Calculated properties

With DFT-r2SCAN, we obtain for Be on Al's site in ScAl (Pm-3m) (remark: not checked against measurements) a defect formation energy of dissolved Be, chemical potentials fixed by bulk Be and bulk Al of 0.75 eV. With r2SCAN+rVV10 on rescaled r2SCAN geometries, we obtain for fluorine trapped by the carbon vacancy in VC (Fm3̄m) (6 V and 12 C around the F atom, energy to form the vacancy counted, F₂ gas as the F source, removed C placed in a pure C reservoir) (remark: not checked against measurements; run without spin, though r2SCAN would give the crystal moments) a heat of solution without zero-point correction of -3.37 eV and a zero-point-corrected dissolution energy (zero-point term from r²SCAN) of -3.35 eV. With r2SCAN+rVV10 on rescaled r2SCAN geometries, we obtain for an interstitial F atom in Re (P6₃/mmc) (ground-state configuration, F adjacent to 4 Re, F₂ gas as the F reservoir) (remark: not checked against measurements) a heat of solution without zero-point correction of 1.74 eV and a zero-point-corrected dissolution energy (zero-point term from r²SCAN) of 1.80 eV. With DFT-r2SCAN, we obtain for an extra Mo atom in amorphous Y2O3 (charge +2, Fermi level at mid-gap, mean over cells' lowest sites) (remark: not checked against measurements; a learned potential made the glass; an electronic state is unsure; the glass settled further in some cells) a dissolution energy relative to bulk Mo of 1.38 eV and a solution energy relative to a free Mo atom of -4.23 eV. With r2SCAN+rVV10 on rescaled r2SCAN geometries, we obtain for interstitial B in Au (Fm-3m) (most stable site, B next to 6 Au, B taken from α-rhombohedral B) (remark: the same calculation in r2SCAN missed its lab check on heats of solution) a heat of solution without zero-point correction of 1.89 eV. Calculations on interstitial Ga in amorphous La₂Si₂O₇ (in the 0 charge state, mean over the most stable site of each cell) with HSE06 on r2SCAN geometries (remark: not checked against measurements; a learned potential made the glass) yield a solution energy relative to a free Ga atom of -0.51 eV. With DFT-r2SCAN, we obtain for an interstitial He atom in TaC (Fm3̄m) (lowest-energy site, He coordinated by 4 C and 4 Ta, relative to He gas) (remark: not checked against measurements) a heat of solution without zero-point correction of 5.94 eV and a ZPE-corrected solution energy of 6.07 eV. Calculations on vanadium on the Al site in Ru₂Al₃ (I4/mmm) (most stable of the symmetry-inequivalent sites) with DFT-r2SCAN (remark: not checked against measurements) yield a defect formation energy of dissolved V, chemical potentials fixed by bulk V and bulk Al of 0.35 eV. With DFT-r2SCAN, we obtain for vanadium on the Co site in CoSi₂ (Fm3̄m) (rich limits from the elemental reference phases or the onset of spontaneous vacancy formation, neglecting secondary compound phases) (remark: not checked against measurements) a V impurity formation energy in the Co-rich limit, referenced to bulk V of 2.14 eV and a V impurity formation energy in the Si-rich limit, referenced to bulk V of 0.91 eV. Calculations on helium trapped by the silicon vacancy in TiSi (Pnma) (He coordinated by 3 Ti, vacancy formation energy included, He referenced to He gas and removed Si to elemental Si) with DFT-r2SCAN (remark: not checked against measurements) yield a heat of solution without zero-point correction of 3.83 eV and a ZPE-corrected solution energy of 3.90 eV. With PBEsol on r2SCAN geometries, we obtain for K on the Ru site in RuSi (Pm3̄m) (remark: not checked against measurements; may not be converged with the cell's size) a defect formation energy of dissolved K, chemical potentials fixed by bulk K and bulk Ru of 7.53 eV. With optB86b-vdW on r2SCAN geometries, we obtain for Ir on Ni's site in Ni2Si (Pnma) (the lowest of the inequivalent sites) (remark: not checked against measurements) a defect formation energy of dissolved Ir, chemical potentials fixed by bulk Ir and bulk Ni of 0.08 eV. Calculations on Os on the Al site in PtAl₂ (Fm3̄m) (rich limits from the elemental reference phases or the onset of spontaneous vacancy formation, neglecting secondary compound phases) with DFT-r2SCAN (remark: not checked against measurements) yield an Os impurity formation energy in the Pt-rich limit, referenced to bulk Os of 1.25 eV and an Os impurity formation energy in the Al-rich limit, referenced to bulk Os of 2.70 eV. Calculations on iodine trapped by the aluminum vacancy in IrAl (Pm3̄m) (8 Ir and 6 Al around the I atom, energy to form the vacancy counted, I2 gas as the I source, removed Al placed in a pure Al reservoir) with DFT-r2SCAN (remark: not checked against measurements; the real crystal is probably full of vacancies, unlike this ideal one) yield a heat of solution without zero-point correction of 8.71 eV and a ZPE-corrected solution energy of 8.73 eV. With RPBE on r2SCAN geometries, we obtain for Nb on the Ti site in TiAlN₂ (I4₁/amd) (alloy with an ordered atomic arrangement) (remark: not checked against measurements) a defect formation energy of dissolved Nb, chemical potentials fixed by bulk Nb and bulk Ti of 1.53 eV. Calculations on interstitial Mg in amorphous Zn₂SiO₄ (charge state +2, EF at midgap, averaged over the lowest-energy site of each cell) with DD-PBE0 on r2SCAN geometries (remark: not checked against measurements; a learned potential made the glass) yield a solution energy relative to a free Mg atom of -6.30 eV. With RPBE on rescaled r2SCAN geometries, we obtain for an interstitial B atom in MoN (Pnma) (stablest configuration, B reservoir: α-rhombohedral B) (remark: not checked against measurements; the defect's cell may have distorted, which slightly raises its energy) a heat of solution without zero-point correction of 3.14 eV. Calculations on an interstitial Au atom in ZrC (Fm3̄m) with optB86b-vdW on r2SCAN geometries (remark: not checked against measurements; it pushes an atom of C off its site) yield a dissolution energy of Au, referenced to bulk Au of 6.68 eV. With RPBE on rescaled r2SCAN geometries, we obtain for F trapped at a vacancy of Ni in Ni2Al3 (P-3m1) (F next to 2 Al, including the vacancy's formation, F taken from HF with release of H2, removed Ni referred to the pure element) (remark: not checked against measurements) a heat of solution without zero-point correction of 1.57 eV and a zero-point-corrected dissolution energy (zero-point term from r²SCAN) of 1.51 eV. Calculations on Mo on the Si site in Ni₃Si (Pm3̄m) (rich limits from the elemental reference phases or the onset of spontaneous vacancy formation, neglecting secondary compound phases) with RPBE on r2SCAN geometries (remark: not checked against measurements) yield a Mo impurity formation energy in the Ni-rich limit, referenced to bulk Mo of 0.12 eV and a Mo impurity formation energy in the Si-rich limit, referenced to bulk Mo of 1.82 eV. Calculations on sulfur trapped by the iridium vacancy in IrSi (Pnma) (S neighbouring 4 Si and 1 Ir, vacancy creation included, S from H₂S precursor giving off H₂, Ir removed to its elemental phase) with DFT-r2SCAN (remark: not checked against measurements) yield a heat of solution without zero-point correction of 2.67 eV and a ZPE-corrected solution energy of 2.59 eV. Calculations on Mo on the Ta site in Ta₄N₅ (I4/m) with RPBE on r2SCAN geometries (remark: not checked against measurements) yield a defect formation energy of dissolved Mo, chemical potentials fixed by bulk Mo and bulk Ta of 1.67 eV. With rev-vdW-DF2 on r2SCAN+rVV10 geometries, we obtain for one N2 molecule in LaAlO₃ glass (min.-energy site, 1 cell, d(center–nearest atom) = 2.17 Å in pristine glass, min. contact d(N···O) = 2.69 Å) (remark: not checked against measurements; a learned potential made the glass; bonds of the glass change; counted from a lower form of the glass) a solution energy E_sol (gas-phase reference, negative = bound) of 0.49 eV. Calculations on Bi on the Ni site in NiSi (Pnma) (rich limits from the elemental reference phases or the onset of spontaneous vacancy formation, neglecting secondary compound phases) with DFT-r2SCAN (remark: not checked against measurements) yield a Bi impurity formation energy in the Ni-rich limit, referenced to bulk Bi of 6.56 eV and a Bi impurity formation energy in the Si-rich limit, referenced to bulk Bi of 5.61 eV. With r2SCAN+rVV10 on r2SCAN geometries, we obtain for interstitial Ir in amorphous GeS₂ (charge state +1, EF at midgap, averaged over the lowest-energy site of each cell) (remark: not checked against measurements; a learned potential made the glass; the guest binds to a flaw of the glass in some cells; the glass settled further in some cells) a dissolution energy relative to bulk Ir of 0.53 eV and a solution energy relative to a free Ir atom of -7.05 eV. With DFT-r2SCAN, we obtain for interstitial Bi in amorphous La₂O₃ (charge state +2, EF at midgap, averaged over the lowest-energy site of each cell) (remark: not checked against measurements; a learned potential made the glass; an electronic state is unsure; the glass settled further in some cells) a dissolution energy relative to bulk Bi of 0.57 eV and a solution energy relative to a free Bi atom of -1.71 eV. With optB86b-vdW on r2SCAN geometries, we obtain for Ta on the Nb site in NbN (P6̄m2) (remark: not checked against measurements) a defect formation energy of dissolved Ta, chemical potentials fixed by bulk Ta and bulk Nb of -0.02 eV. With optB86b-vdW on r2SCAN geometries, we obtain for Os on the Ti site in Ti₂CN (I4₁/amd) (alloy with an ordered atomic arrangement) (remark: not checked against measurements) a defect formation energy of dissolved Os, chemical potentials fixed by bulk Os and bulk Ti of 4.55 eV. With RPBE on r2SCAN geometries, we obtain for Y on the Ta site in TaN (P6̄m2) (rich limits from the elemental reference phases or the onset of spontaneous vacancy formation, neglecting secondary compound phases) (remark: not checked against measurements) an Y impurity formation energy in the Ta-rich limit, referenced to bulk Y of 1.47 eV and an Y impurity formation energy in the N-rich limit, referenced to bulk Y of -0.42 eV. With DFT-r2SCAN, we obtain for interstitial Ge in amorphous Zr₂Al₂O₇ (charge state +3, EF at midgap, averaged over the lowest-energy site of each cell) (remark: not checked against measurements; a learned potential made the glass) a dissolution energy relative to bulk Ge of 2.15 eV and a solution energy relative to a free Ge atom of -1.73 eV. With optB86b-vdW on r2SCAN geometries, we obtain for Sc on the Ta site in Ta₂N (P3̄1m) (rich limits from the elemental reference phases or the onset of spontaneous vacancy formation, neglecting secondary compound phases) (remark: not checked against measurements) a Sc impurity formation energy in the Ta-rich limit, referenced to bulk Sc of -0.88 eV and a Sc impurity formation energy in the N-rich limit, referenced to bulk Sc of -2.42 eV. Calculations on one triplet O2 molecule in a-SiOₓ (x = 1.5, Si₄₄O₆₆ model) (lowest-energy site in one cell, centered 2.99 Å from the nearest atom of the pristine glass, shortest O–O contact 2.99 Å) with PBE0-D3(BJ) on r2SCAN+rVV10 geometries (remark: not checked against measurements; the glass is a bond-switching model; the search can miss sites where the gas takes an electron or reacts) yield a solution energy E_sol (gas-phase reference, negative = bound) of -0.19 eV.